DFT results

Task: estimate the r2SCAN molecular dynamics result for the recoil ejection of AlF from the surface of (111) surface of aluminum, initially bare, with 7.3 fluorine atoms added per square nanometer (recoil of 5.364 eV along the outward normal given to the entire AlF group with the ligands it shares with neighbours, 7 Al–Al and 1 F–Al surface bonds, Al 4.69 Å beneath the top atom, cell area 0.83 nm², 0 K, one trajectory).
Answer: E_kin,⊥(AlF) at t = 12.7 fs 4.62 eV, E_kin,⊥(AlF) at t = 23.1 fs 3.71 eV, E_kin,⊥(AlF) at t = 37.01 fs 2.72 eV, E_kin,⊥(AlF) at t = 53.89 fs 1.88 eV, E_kin,⊥(AlF) at t = 74.13 fs 1.24 eV and E_kin,⊥(AlF) at t = 97.78 fs 0.83 eV